Simulation summary

At the DFT-PBE level, Cu2NI [P-4m2, No. 115] shows a density of states N(E) averaged over approximately EF ± 0.2 eV of 0.717 states/eV per atom and a Fermi-surface average of vF of 3.000 10⁵ m/s.